Calculated properties

Ag₅LaBa₂S₆ [C2/m, monoclinic], (311̄) facet, outermost layer S, subsurface Ag, from the bulk band edges / HSE06 / E_vac − E_VBM: 5.18 eV
CA6 [P6₃/mmc, hexagonal], (101̄2) facet, outermost layer half a plane of Al, subsurface AlO, from the bulk band edges / HSE06 / E_vac − E_VBM: 7.08 eV
PSe [P2₁/c, monoclinic], (101̄) facet, outermost layer Se, subsurface P, from the bulk band edges / r²SCAN+rVV10 / E_vac − E_VBM: 5.78 eV
potassium molybdate(VI) [C2/m, monoclinic], (100) facet, outermost layer K, subsurface O, 2 O, K and MoO, from the bulk band edges / HSE06 / E_vac − E_VBM: 5.81 eV
BaO [P63/mmc], (0001) surface, ending in BaO over BaO, from the bulk band edges / HSE06 / E_vac − E_VBM: 3.63 eV; vs measured: BaO (Fm-3m): ionisation energy 5 eV (photoemission threshold)
CaBiS2F [P4/nmm], (100) surface, ending in CaBiS2F over CaBiS2F, from the bulk band edges / r²SCAN+rVV10 / E_vac − E_VBM: 4.87 eV
SrZn2As2 [P-3m1], (10-12) surface, ending in half a plane of Sr over Zn, from the bulk band edges / r2SCAN / E_vac − E_VBM: 3.16 eV
MgCa₄S₅ [Immm, orthorhombic], (105) facet, outermost layer MgCa4S5, subsurface MgCa4S5, from the bulk band edges / r2SCAN / E_vac − E_VBM: 5.08 eV
lanthanum aluminum oxide [Imma, orthorhombic], (110) facet, outermost layer half a plane of LaO₃, subsurface Al, from the bulk band edges / r2SCAN / E_vac − E_VBM: 6.16 eV
Sr2Ca(BO3)2 [C2/m], (20-1) surface, ending in O over B, from the bulk band edges / r2SCAN / E_vac − E_VBM: 5.45 eV
potassium tetrabromopalladate [P4/mmm, tetragonal], (100) facet, outermost layer half a plane of K, subsurface 2 Br, from the bulk band edges / r²SCAN+rVV10 / E_vac − E_VBM: 4.78 eV
Ba2TeF2 [I4/mmm], (101) surface, ending in Ba over F, from the bulk band edges / HSE06 / E_vac − E_VBM: 2.83 eV
yttrium molybdate [Pba2, orthorhombic], (001) facet, outermost layer O, subsurface Mo and O, from the bulk band edges / HSE06 / E_vac − E_VBM: 9.92 eV
Ba3Bi2(PO4)4 [C2/c], (100) surface, ending in Ba over O, from the bulk band edges / r2SCAN / E_vac − E_VBM: 5.89 eV
Ga4GeSb2Te [I-42m], (101) surface, ending in half a plane of Te over Ga, from the bulk band edges / r²SCAN+rVV10 / E_vac − E_VBM: 4.88 eV
GaIn₃N₄ [Cm, monoclinic], (111̄) facet, outermost layer In₂N₂, subsurface InGaN₂, from the bulk band edges / r2SCAN / E_vac − E_VBM: 4.93 eV